Computed values

tetragonal Mo2Si(100) in I4/mcm, #140, terminated by Mo over Si; r²SCAN; work function Φ 4.09 eV
orthorhombic TlAgTe in Pnma, #62, Ag-on-Tl antisite, in the growth that favours it most; r2SCAN+rVV10 with HSE06 band edges; formation energy for EF in the middle of the band gap 0.63 eV
Y3GaS in Cmcm, (130) surface, ending in YGa over 2 Y; r2SCAN+rVV10; isotropic part of the surface stress tensor (positive for tension) 1.0 N/m
B1 scandium mononitride, O incorporated on the N sublattice; HSE06 (remark: further charges may be stable); charge-state transition level (+/0) referenced to the VBM 0.92 eV; charge-state transition level (+/0) under the CBM 0.00 eV